r2SCAN-D4//ωB97X-D3(BJ) predicts that the gas-phase dissociative electron attachment e⁻ + SiCpCl → SiCp + Cl⁻ (remark: not checked against measurements) has a thermochemical reaction threshold ΔE(0 K) of 0.89 eV.